DFT results

compound; space group; method; result
rhombohedral ZnGaSbS; R3m; CAM-B3LYP; V/N 24.6 Å3/atom
beta-NaFeO2-type MgSiN2; -; DFT-PBEsol; "optical absorption threshold at 10 per micron 5.255 eV; reflectance R at λ = 589 nm 13.88 %; real part of the complex refractive index at 589 nm 2.187; imaginary part of the refractive index at 589 nm 0.000; real part of the complex refractive index at 193 nm 2.928; imaginary part of the refractive index at 193 nm 0.988"